We ran rSCAN on BaSrIn₄O₈ (Pm, #6) and found that its formation energy is -2.21 eV/atom.
We ran HSE on LiCdPSe4 (I-4) and found that its formation energy is -0.59 eV/atom.
When Sr5Au4Ge (P4/mmm) is calculated with MACE-MPA-0 (machine-learned potential), the formation energy is -0.69 eV/atom.
We ran HSE on LaAuAgGe₂ (I4̄m2, #119) and found that its formation energy is -0.61 eV/atom.
We ran HSE on CoGa₂ (Cmcm, #63) (remark: doubtful: it includes the strain energy of another functional's geometry) and found that its formation energy is -0.04 eV/atom.
When Zr₂AuC (Cmcm, #63) is calculated with r²SCAN+SOC (remark: doubtful: it includes the strain energy of another functional's geometry), the formation energy is -0.89 eV/atom.
We ran GGA-PBEsol on Y₂Ni₂O₅ (P4₂/m, #84) and found that its formation energy is -2.42 eV/atom.
When Pb₂AuI₇ (P1̄, #2) is calculated with GGA-PBEsol, the formation energy is -0.61 eV/atom.
When Pt5Se9Te (Cm) is calculated with PET-OMat-S (machine-learned potential) (remark: doubtful: it includes the strain energy of another functional's geometry), the formation energy is -0.39 eV/atom.
We ran LDA on Sr₅N₂S₂ (C2/m, #12) and found that its formation energy is -1.64 eV/atom.
We ran mBEEF on BiAsSe (Pnma, #62) (remark: doubtful: it includes the strain energy of another functional's geometry) and found that its formation energy is -0.08 eV/atom.
We ran r²SCAN on PtNi₃Ge₄ (Pm, #6) and found that its formation energy is -0.31 eV/atom.